r²SCAN predicts that the 193Ir Mössbauer spectrum of rhombohedral Y4NiIr2 (space group R-3m, rhombohedral) has a quadrupole splitting (Ir) of -0.26 mm/s, a field gradient Vzz (Ir) of -1.71 ×10²¹ V/m² and a field gradient's asymmetry (Ir) of 0.00.

r2SCAN with HSE06 band edges predicts that Gd substituting for Cd (GdCd) in orthorhombic ordered Mg0.25Cd0.75O (space group Pmmm, orthorhombic) (site 2t at 0.5 0.5 0.24, in the chemical-potential limit that minimizes its formation energy) (remark: further charges may be stable; Its formation energy is below zero at every Fermi level, so either the crystal takes up this defect in bulk, or a competing phase that would limit it isn't listed) has a formation energy with Fermi level in mid gap of -0.88 eV.

r²SCAN predicts that CsCr4VSe8 (space group P-1) has a mean Bader charge (Cs) of 0.81 e, a mean Bader charge (Cr) of 1.25 e, a mean Bader charge (V) of 1.43 e and a mean Bader charge (Se) of -0.91 e.

r2SCAN + SOC gives tetragonal Zr2MnRh (space group P4/mmm, tetragonal) an orbital moments (spins along c, Zr) of -0.022 μB, an orbital moments (spins along c, Mn) of 0.004 μB, an orbital moments (spins along a, Zr) of -0.018 μB, an orbital moments (spins along a, Mn) of -0.002 μB and an orbital moments (spins along a, Rh) of 0.026 μB.

r2SCAN + SOC gives orthorhombic Co4Ni3Pt (space group Pmma, orthorhombic) an orbital moments (spins along c, Pt) of 0.093 μB and an orbital moments (spins along b, Pt) of 0.096 μB.

r²SCAN predicts that orthorhombic Ba3Pt2Sn3 (space group Cmcm, orthorhombic) has a field gradient Vzz (Pt) of 22.2 ×10²¹ V/m² and a field gradient's asymmetry (Pt) of 0.42.

r2SCAN+U gives CuNiP2O7 (space group C2) (at 300 K) a frequency below which heat is carried (50%) of 173 cm-1.

r²SCAN predicts that tetragonal Pt5AuSi (space group P4/mmm, tetragonal) has a field gradient Vzz (Au) of 3.88 ×10²¹ V/m², a field gradient's asymmetry (Au) of 0.00, a quadrupole coupling size (Au) of 51.3 MHz, a highest NQR line (Au) of 25.7 MHz and a field gradient Vzz (Si) of 0.24 ×10²¹ V/m².

r²SCAN predicts that orthorhombic Sc2Pt (space group Pnma, orthorhombic) has a field gradient Vzz (Pt) of 15.8 ×10²¹ V/m² and a field gradient's asymmetry (Pt) of 0.61.

r²SCAN predicts that cubic Ca3Pt6Si2 (space group Im-3m, cubic) has an electrons per atom (filled shells, Pt 5d) of 9.1, a band centre from the Fermi level (filled shells, Pt 5d) of -3.72 eV, an electrons per atom (filled shells, Si 3p) of 3.0 and a band centre from the Fermi level (filled shells, Si 3p) of -4.63 eV.

r2SCAN + SOC predicts that tetragonal Ni12CuZn3 (space group P4/mmm, tetragonal) has a magnetic anisotropy constant of 0.30 MJ/m³, a magnetic anisotropy energy of 0.027 meV per magnetic atom, a magnetic anisotropy field of 1.8 T, a magnetic hardness parameter of 1.51 and a bound on the energy product of 32 kJ/m³.

r2SCAN + SOC gives orthorhombic La3Co4 (space group Immm, orthorhombic) a magnetic anisotropy constant of 0.032 MJ/m³ and a magnetic anisotropy energy of 0.0076 meV per magnetic atom.